Calculated properties

formula  space group  system  method  remark  result
AgZn<sub>3</sub>GaS<sub>5</sub>  No. 1  Zn vacancy, site 1a at 0.01 0.79 0.41  r²SCAN with HSE06 band edges  further charges may be stable  emission width at 300 K (electron capture at charge -1) 0.30 eV
cubic Y<sub>2</sub>O<sub>3</sub>  No. 206  defect pair of an Y vacancy and an O vacancy  HSE06  -  metastable transition level above valence band (+1/0) 1.19 eV; metastable transition level below conduction band (+1/0) 4.47 eV; metastable transition level above valence band (0/-1) 1.32 eV; metastable transition level below conduction band (0/-1) 4.34 eV
ScCu<sub>4</sub>In  No. 216  neutral Cu vacancy, Cu-rich  r2SCAN  -  unrelaxed formation energy 1.36 eV; change of net moment 0.0 μB
BeTe<sub>0.108</sub>Se<sub>0.892</sub>  No. 216  configurationally random alloy  r2SCAN  -  formation energy -0.87 eV/atom